DFT results

| formula | symmetry | system | method | remark | quadrupole coupling eQVzz/h of ¹⁷O [MHz] |
|---|---|---|---|---|---|
| HfZrO4 | Pc | Si on Hf's site next to W on Hf's site, polar orthorhombic phase, Hf and Zr in alternate (001) planes, charge -1, spin 3/2, about C1 symmetry, nucleus: O with 1 Zr at 2.09 Å, 1 W at 2.13 Å and 1 Hf at 2.14 Å, 2.13 Å from the atom with the most spin | r2SCAN on HSE06 geometries | the sign means little, as η is near 1 | -1.90 |